Computed values

single Ru adatom on Cu(100) with Ti in a quarter of its top layer by RPBE (remark: not checked against measurements; the adatom is metastable, as it's lower once it enters or rearranges the surface; the added element's arrangement is assumed) → lowest hopping diffusion barrier 1.105 eV